Simulation summary

With rev-vdW-DF2, we obtain for RuOF4 on Al-precovered Ru(0001) (13.8 Al/nm²) (1.02 nm² of surface per periodic cell) (remark: an adsorbed state may be short-lived; it may split as it lands) a q_ads (Bader) of -3.81 e, a change in work function due to adsorption of 1.20 eV and a maximum harmonic vibrational wavenumber of the adsorbate of 605 1/cm.